- 3C-SiC [F-43m], Mn on Si's site, 3C polytype, charge -1, spin 2, about Cs symmetry, nucleus: Si with 4 C at 1.82 to 1.89 Å, 3.11 Å from the atom with the most spin, mean of 2 alike: HSE06 site spin magnetisation (Voronoi-cell integration) 0.024 electrons, site-projected net spin of s character (PAW sphere) 0.003 electrons, N$_p$↑ − N$_p$↓ in the atom's PAW sphere 0.004 electrons, d contribution to the site's PAW-sphere spin magnetisation 0.005 electrons
- amorphous GaZnO_x (Ga/Zn = 5/1), O atom (bonded to 1 Ga and 2 Zn; 3.47 Å from the defect) at interstitial H (charge -1; as a hydroxyl; nearest metals Ga at 2.5 Å, Ga at 2.8 Å, Ga at 2.8 Å, Ga at 2.8 Å and Zn at 3.2 Å): r2SCAN (remark: such values missed their lab check; a learned potential made the glass; metals trap two of the electrons) ¹⁷O quadrupole coupling constant (C_Q) 4.78 MHz, asymmetry parameter of the nuclear quadrupole interaction 0.86
- WSSe (S-W-Se upward) atop WSSe (Se-W-S upward) in the stacking halfway from AbA BcB to AbA CaC, at -2% biaxial strain, sites lettered from the bottom, anions in capitals: r2SCAN+rVV10 (remark: not checked against measurements) energy relative to AbA BcB stacking 13.99 meV per unit cell, van der Waals gap (distance between facing atomic planes) 3.222 angstrom
- clean aluminum (111) surface, ordered monolayer of the thiol C11H22S (R-SH → RS* + ½ H2, R = undec-10-enyl), 4.84 molecules per nm², 1 per cell: rev-vdW-DF2 (remark: not checked against measurements; a thicker slab binds a little more weakly) grafting energy per molecule from the vapour onto the ungrafted surface (favourable when negative) -1.95 eV, monolayer formation energy per unit area from the uncoated surface and the gas (negative if favourable) -9.4 eV/nm²
- dissociation of adsorbed Ta(CH$_3$)(NH$_3$)Cl$_2$ to adsorbed Ta(CH$_3$)Cl$_2$ and NH$_3$ on N-terminated ε-TaN(10-11): optB88-vdW//rev-vdW-DF2 (remark: this method puts whole depositions too far uphill) ΔE$_r$ (each adsorbed species calculated separately) -0.59 eV
- reaction Ir(C2H4)2(acac)* → Ir(C2H4)2* + acac* on Ir(111) precovered with 11.2 Al per nm², 1.61 nm² cell, acac: acetylacetonate: optB88-vdW//rev-vdW-DF2 (remark: the same calculation in rev-vdW-DF2 missed its lab check on clean surfaces' barriers; the surface itself rearranges; the search may have missed a lower arrangement of the layer; DFT didn't follow the whole path; the clean surface's value is doubtful; it binds differently on the clean surface) ΔE$_a$,app (covered − clean), with gas-phase reference states -1.38 eV
- otherwise clean AlSb(110), reaction H2(g) + CH3* → H* + CH4(g) (exchange with a surface group; the molecule's H atom bonds to the surface group's C atom, and the rest of the molecule stays on the surface) at a surface Al atom, a neighbouring Sb bears H, 1.61 nm² cell: RPBE//r2SCAN+rVV10 (remark: not checked against measurements) energy barrier measured from the adsorbed state 1.36 eV, E$_{TS}$ relative to separated reactants 1.41 eV, reverse barrier from the adsorbed products 1.41 eV, overall activation energy, largest rise from any state to a later one, with desorption included 1.41 eV
- bare GaAs(110), surface As atom (bonded to 3 Ga and As; 0.2 Å below the adsorbate-free surface's top heavy atom) beside reacted SF6 (split into F3S (with no bond to the surface) and 3 × F (on Ga)), coverage 0.74 per nm²: r2SCAN ΔSCF on r2SCAN+rVV10 geometries (remark: its lab check passed, but had no case like this; its calibration, in a metal, may not carry over; other products may be lower) As 3d5/2 BE (vs. E$_{vac}$ of the adsorbate-free surface, one-point calibration to experiment) 45.97 eV
- Nb2N [P-31m], interstitial C, another low site, C takes a site of N and pushes that atom out, C next to 6 Nb, host N displaced off the lattice sites, 0.03 Å from the nearest ideal N site: r2SCAN QTAIM atomic charge q(C) -1.92 e, V$_{Bader}$(C) 10.9 Å³
- Mo [Im-3m, cubic], vacancy-mediated Ir diffusion, on Mo's site, paired with a vacancy of Mo: RPBE on r2SCAN geometries (remark: the same calculation in r2SCAN missed its lab check on differences between solutes) activation energy for diffusion including vacancy formation, thermal equilibrium vacancies 3.37 eV, E$_a$ for diffusion at constant c$_v$ 0.58 eV
- α-quartz SiO$_2$ [P3$_2$21, trigonal], defect pair of substitutional As on the Si site and substitutional S on the O site (As$_{\mathrm{Si}}$–S$_{\mathrm{O}}$), charge 0, spin 1/2, about C1 symmetry, nucleus: O with 1 Si at 1.63 Å and 1 As at 1.75 Å, 3.2 Å from the atom with the most spin: HSE06 ¹⁷O principal hyperfine coupling constant (smallest in magnitude) -18.9 MHz, intermediate-magnitude principal value of the ¹⁷O hyperfine tensor -20.2 MHz, ¹⁷O principal hyperfine coupling constant (largest in magnitude) -34.7 MHz, core contribution to the ¹⁷O Fermi contact term 2.75 MHz
- fluorinated α-Al$_2$O$_3$ (0001) surface with an F coverage of 10.2 nm⁻², ligand transfer F* + AlCl(CH3)2 → CH3* + AlFCl(CH3), which hands CH3 to a top Al atom (originally bonded to 2 O and 2 F), 1.37 nm² cell: r2SCAN+rVV10 (remark: not checked against measurements; the starting site has a lower form) energy of the lowest-energy bound state located relative to the separated reactants -2.20 eV, energy change from the most tightly bound state found to the separated products 1.93 eV